DFT results

At the HSE06 level, Ti3Fe2Pd (space group #123) shows a density of states within about 0.2 eV of the Fermi level of 0.278 states/eV per atom.

At the PET-OMAD-S (machine-learned potential) level, neutral v_V in V2RhC (space group #194) (32-atom simulation cell, with respect to the elemental phases) shows a formation energy of 3.94 eV.

According to PET-OMAD-S (machine-learned potential), the Ti2VC2 (0 0 1) surface (space group #12) (22.1 Å thick film) has a surface energy of 2.41 J/m².

According to HSE12s, the (100) surface of Zr2Ni2Au (space group P4/mbm) (10.4 Å film) has a work function of 3.54 eV.

At the r2SCAN level, the (010) surface of ZrCoSi (space group P21/m) (3.8 Å film) shows a work function of 3.20 eV.

According to r2SCAN+D3(BJ), neutral V_Se in Sb2OSSe (space group #12) (supercell size: 30 atoms) has a mean outward shift of the defect site's first shell of neighbours of -0.208 Å and a largest shift of a host atom of 0.769 Å.

According to HISS, the HgZnSeTe (11-20) surface (space group #156) (4.3 Å thick film) has an electron affinity of 3.34 eV.

According to r2SCAN, the RhCu5 (10-10) surface (space group #155) (5.1 Å thick film) has a density of states within about 0.2 eV of the Fermi level of 0.559 states/eV per atom.

At the PBEsol level, Ge_Ga (site 2 of 3) in Tb2CoGa8 (space group #123) (6.25% Ge-doped) (remark: not the ground state) shows a density of states within about 0.4 eV of the Fermi level of 1.226 states/eV per atom, a spin polarisation near the Fermi level of -72.83 %, a net spin moment of the cell of 22.78 μB and a largest spin moment on one atom of 5.888 μB.

At the PBEsol level, the (110) surface of Sc3Se (space group I-4) (7.8 Å film) (remark: doubtful: the result may have an error that comes from the set-up or the analysis) shows a work function of 2.97 eV.

At the PBEsol level, Sc2SbBi (space group #57) shows a density of states within about 0.4 eV of the Fermi level of 0.296 states/eV per atom, a shear modulus (Hill average) of 37.76 GPa, a Young's modulus (Hill average) of 95.51 GPa, a Poisson's ratio (Hill average) of 0.265, a longitudinal speed of sound in a polycrystal of 4.180 km/s and a transverse speed of sound in a polycrystal of 2.364 km/s.

At the optB88-vdW level, neutral Al_i in InAlP2 (space group #39) (32-atom simulation cell, with respect to the elemental phases) (remark: doubtful: it includes the strain energy of another functional's geometry) shows a formation energy of 3.56 eV.

According to SevenNet-l3i5+D3(BJ) (machine-learned potential), neutral V_Se in ZrSSe (space group #186) (24-atom simulation cell, with respect to the elemental phases) has a formation energy of 2.90 eV.

According to vdW-DF2, neutral N_i in VNi2Al3 (space group #123) (24-atom simulation cell, with respect to the elemental phases) has a formation energy of -1.18 eV.

According to r2SCAN, neutral V_F in Hg2NbF6 (space group #162) (27-atom simulation cell, with respect to the elemental phases) has a formation energy of 2.80 eV.

According to PBEsol, a (110)-oriented film of RuB2 (≈7 Å thick, B → C substitution at the outermost B sites) has a work function of 5.47 eV.

According to r2SCAN, La3ScAs4Te4 (space group #6) has a formation energy of -1.40 eV per atom.

According to HSE06, La5Zn2Sn (space group I4/mcm) has a density of states within about 0.4 eV of the Fermi level of 0.913 states/eV per atom.

According to r2SCAN, TaNb7N12 (space group Pm) (remark: doubtful: the cells may differ in a second way, such as a distortion that only some of them made, so their differences needn't come from the stated change) has a density of states within about 0.4 eV of the Fermi level of 0.269 states/eV per atom and an energy of mixing from Ta2N3 and Nb2N3 in the Pnma structure of -1.079 meV/atom.

At the r2SCAN+rVV10 level, Ti2Co3Al3 (space group #99) shows a density of states within about 0.4 eV of the Fermi level of 0.571 states/eV per atom.

At the PET-OMat-S (machine-learned potential) level, the D1a MoNi4 (1 0 1) surface (6.0 Å thick film) shows a surface energy of 2.79 J/m².

According to r2SCAN, neutral V_Au (4-fold site) in Sr2Au3CuGa4 (space group #21) (supercell size: 30 atoms) has a mean outward shift of the defect site's first shell of neighbours of -0.262 Å and a largest shift of a host atom of 0.315 Å.

According to r2SCAN+D3(BJ)-ATM, Ag_Hg in CuHgF5 (space group #12) (1-in-4 replacement) has a net spin moment of the cell of 1 μB and a largest spin moment on one atom of 1.130 μB.

According to GAM, Se_P in InGa3PAs3 (space group #156) (1-in-4 replacement) (remark: doubtful) has a substitution energy of -0.10 eV.